Simulation summary

NiAl [Pm-3m, cubic] (under a constant hydrostatic pressure of 8 GPa, in tension along [100], other stresses relaxed, stress and strain counted from the hydrostatic state) was studied in RPBE (remark: past the first instability in r2SCAN), where its Cauchy stress at 70% tensile strain equals 42.9 GPa. CoSi$_2$ [Fm-3m, cubic] (fluorite-type structure, under a constant hydrostatic pressure of 4 GPa, in tension along [111], other stresses relaxed, stress and strain counted from the hydrostatic state) was studied in DFT (PBEsol) (remark: past the first instability in r2SCAN), where its Cauchy stress at 25% tensile strain equals 35.1 GPa, its Cauchy stress at 27.5% tensile strain equals 36.7 GPa, its Cauchy stress at 30% tensile strain equals 37.1 GPa, its Cauchy stress at 32.5% tensile strain equals 36.6 GPa and its Cauchy stress at 35% tensile strain equals 35.2 GPa. An ordered alloy with carbon at a site fraction x = 1/8 on the phosphorus sublattice of InP [F-43m, cubic] (neutral In8P7C cell of symmetry F-43m, in tension along [111], other stresses relaxed) was studied in RPBE, where its Cauchy stress at 1% tensile strain equals 0.87 GPa, its Cauchy stress at 2.5% tensile strain equals 2.15 GPa, its Cauchy stress at 5% tensile strain equals 4.25 GPa, its Cauchy stress at 7.5% tensile strain equals 6.16 GPa, its Cauchy stress at 10% tensile strain equals 7.84 GPa and its Cauchy stress at 12.5% tensile strain equals 8.93 GPa. Within DFT (PBEsol), Co [P63/mmc] (under a constant hydrostatic pressure of 4 GPa, in tension along [2-1-10], other stresses relaxed, stress and strain counted from the hydrostatic state) is found to have a Cauchy stress at 1% tensile strain of 3.11 GPa, a Cauchy stress at 2.5% tensile strain of 7.15 GPa, a Cauchy stress at 5% tensile strain of 11.9 GPa, a Cauchy stress at 6.2% tensile strain of 13.3 GPa, a Cauchy stress at 7.5% tensile strain of 14.2 GPa and a Cauchy stress at 8.4% tensile strain of 14.3 GPa. An ordered alloy with boron at a site fraction x = 1/16 on the silicon sublattice of Si [Fd-3m, cubic] (neutral Si15B cell of symmetry F-43m, in tension along [111], other stresses relaxed) was studied in DFT (PBEsol), where its Cauchy stress at 15% tensile strain equals 20.0 GPa, its Cauchy stress at 17.5% tensile strain equals 20.9 GPa, its Cauchy stress at 18.8% tensile strain equals 20.7 GPa, its Cauchy stress at 19.1% tensile strain equals 20.4 GPa, its Cauchy stress at 19.4% tensile strain equals 21.2 GPa and its Cauchy stress at 20% tensile strain equals 19.8 GPa. Within DFT (r2SCAN), an ordered alloy with sulfur at a site fraction x = 1/8 on the arsenic sublattice of GaAs [F-43m, cubic] (neutral Ga8As7S cell of symmetry F-43m, in tension along [111], other stresses relaxed) is found to have a Cauchy stress at 11.9% tensile strain of 9.44 GPa, a Cauchy stress at 12.5% tensile strain of 9.28 GPa and a Cauchy stress at 15% tensile strain of 8.97 GPa. CaF$_2$ [Fm-3m, cubic] (fluorite-type structure, in tension along [100], other stresses relaxed) was studied in DFT (r2SCAN) (remark: past the first instability in r2SCAN), where its Cauchy stress at 12.5% tensile strain equals 17.0 GPa, its Cauchy stress at 15% tensile strain equals 20.0 GPa, its Cauchy stress at 17.5% tensile strain equals 22.8 GPa, its Cauchy stress at 20% tensile strain equals 25.5 GPa, its Cauchy stress at 22.5% tensile strain equals 28.1 GPa and its Cauchy stress at 25% tensile strain equals 30.4 GPa. An ordered alloy with magnesium at a site fraction x = 1/8 on the aluminum sublattice of AlN [P6$_3$mc, hexagonal] (wurtzite structure, neutral Al7MgN8 cell of symmetry P3m1, in tension along [0001], other stresses relaxed) was studied in DFT (PBEsol), where its Cauchy stress at 1% tensile strain equals 2.24 GPa, its Cauchy stress at 2.5% tensile strain equals 6.11 GPa, its Cauchy stress at 5% tensile strain equals 13.2 GPa, its Cauchy stress at 7.5% tensile strain equals 20.5 GPa, its Cauchy stress at 10% tensile strain equals 27.4 GPa and its Cauchy stress at 12.5% tensile strain equals 33.2 GPa. Within DFT (r2SCAN), TaN [P-6m2, hexagonal] (WC-type structure, in tension along [0001], other stresses relaxed) (remark: past the first instability in r2SCAN) is found to have a Cauchy stress at 32.5% tensile strain of 121.0 GPa, a Cauchy stress at 35% tensile strain of 119.6 GPa and a Cauchy stress at 37.5% tensile strain of 116.6 GPa. Within RPBE, C [Fd-3m, cubic] (in tension along [100], other stresses relaxed) is found to have a Cauchy stress at 30% tensile strain of 188.9 GPa, a Cauchy stress at 32.5% tensile strain of 192.9 GPa, a Cauchy stress at 35% tensile strain of 195.2 GPa, a Cauchy stress at 37.5% tensile strain of 195.7 GPa, a Cauchy stress at 40% tensile strain of 193.3 GPa and a Cauchy stress at 42.5% tensile strain of 189.6 GPa. Ru [P6$_3$/mmc, hexagonal] (in tension along [10-10], other stresses relaxed) was studied in DFT (r2SCAN), where its Cauchy stress at 1% tensile strain equals 4.94 GPa, its Cauchy stress at 2.5% tensile strain equals 11.8 GPa, its Cauchy stress at 5% tensile strain equals 21.8 GPa, its Cauchy stress at 7.5% tensile strain equals 29.5 GPa, its Cauchy stress at 10% tensile strain equals 35.2 GPa and its Cauchy stress at 12.5% tensile strain equals 39.0 GPa. TiN [Fm-3m, cubic] (under a constant hydrostatic tension of 2 GPa, in tension along [100], other stresses relaxed, stress and strain counted from the hydrostatic state) was studied in RPBE, where its Cauchy stress at 1% tensile strain equals 4.58 GPa, its Cauchy stress at 2.5% tensile strain equals 10.4 GPa, its Cauchy stress at 5% tensile strain equals 17.8 GPa and its Cauchy stress at 7.5% tensile strain equals 23.0 GPa. Within DFT (PBEsol), Ta [Im-3m, cubic] (under a constant hydrostatic tension of 2 GPa, in tension along [100], other stresses relaxed, stress and strain counted from the hydrostatic state) is found to have a Cauchy stress at 1% tensile strain of 1.51 GPa, a Cauchy stress at 2.5% tensile strain of 3.74 GPa, a Cauchy stress at 5% tensile strain of 7.01 GPa, a Cauchy stress at 7.5% tensile strain of 9.49 GPa, a Cauchy stress at 10% tensile strain of 11.8 GPa and a Cauchy stress at 12.5% tensile strain of 13.4 GPa. Within RPBE, SiO2 [P3121] (α-quartz structure, in tension along [0001], other stresses relaxed) is found to have a Cauchy stress at 1% tensile strain of 0.90 GPa, a Cauchy stress at 2.5% tensile strain of 2.20 GPa, a Cauchy stress at 5% tensile strain of 4.88 GPa, a Cauchy stress at 6.2% tensile strain of 6.41 GPa, a Cauchy stress at 7.5% tensile strain of 8.01 GPa and a Cauchy stress at 10% tensile strain of 11.4 GPa. Within RPBE, LiNbO$_3$ [R3c, rhombohedral] (LiNbO3-type structure, in tension along [10-1-1], other stresses relaxed) is found to have a Cauchy stress at 1% tensile strain of 0.75 GPa, a Cauchy stress at 2.5% tensile strain of 1.72 GPa, a Cauchy stress at 5% tensile strain of 2.81 GPa, a Cauchy stress at 6.2% tensile strain of 3.00 GPa and a Cauchy stress at 7.5% tensile strain of 2.89 GPa. Within DFT (r2SCAN), Al [Fm-3m, cubic] (under a constant hydrostatic pressure of 4 GPa, in tension along [111], other stresses relaxed, stress and strain counted from the hydrostatic state) is found to have a Cauchy stress at 1% tensile strain of 1.46 GPa, a Cauchy stress at 2.5% tensile strain of 3.46 GPa, a Cauchy stress at 5% tensile strain of 6.37 GPa, a Cauchy stress at 7.5% tensile strain of 8.89 GPa, a Cauchy stress at 10% tensile strain of 11.0 GPa and a Cauchy stress at 12.5% tensile strain of 12.7 GPa.